DFT results

compound & system & theory & remark & initial-state O 1s binding energy relative to the average for oxygen in the defect-free film [eV] & initial-state O 1s core-level binding energy shift relative to the same atom in the defect-free structure [eV] \\
\hline
a-InGaZnO$_{4}$ (cooling rate 270 K/ps) & O atom (bonded to 1 In and 2 Zn; 3.61 Å from the defect) at interstitial H (charge -1; as a hydroxyl; nearest metals In at 2.7 Å, In at 2.8 Å, Ga at 3.2 Å, In at 3.5 Å and Zn at 3.5 Å) & DFT (r2SCAN) & not checked against measurements; a learned potential made the glass; it may ionize in a larger cell; metals trap two of the electrons, and in HSE06 such forms are almost never as stable as charge +1; without the cell's charged background, about 0.2 eV higher per unit of positive charge; with the core hole its sign may differ & -0.75 & 0.04 \\